{"compound": "FeCl2", "system": "sheet, on the lattice of FeBr2", "method": "DFT (r2SCAN)", "mean distance to the closest neighbouring atom [Å]": 2.512, "height difference Δz between the highest and lowest atoms [Å]": 2.596, "mean bond length between the Cl site and its 3 nearest neighbours [Å]": 2.512}
{"compound": "Ti3V2S2Se8", "space_group": "P3m1", "system": "on the lattice of Zr3V2S2Se8", "method": "PBE+D3(BJ)", "mean distance to the closest neighbouring atom [Å]": 2.524, "mean bond length between the Ti site and its 6 nearest neighbours [Å]": 2.550}